Simulation summary

## Co in fcc Cu: grain-boundary diffusion, Σ9 (114)[1$\bar{1}$0] symmetric tilt
DFT-r2SCAN results
remark: this method missed its lab check
energy of substitutional Co relative to the lowest-energy Co configuration there: 0.00 eV
substitutional cobalt–copper vacancy pair energy relative to the most stable cobalt state there: 0.88 eV
relative energy of the Co interstitial or interstitialcy, referenced to the most stable Co state there: 1.75 eV